First-principles data

1. monoclinic Lu7Bi8RhO32 [C2], (21-1) slab: DFT-r2SCAN (remark: may be polar) surface energy 0.98 J/m²